First-principles data

Within WC, monoclinic Al5PSb3As [Cm] is found to have a directional harmonic mean hole mass ⟨1/m_h*⟩⁻¹ of 0.318 m0 and a formation energy referenced to the Imm2 phases of Al5PAs4 and Al5PSb4 of 10.54 meV/atom.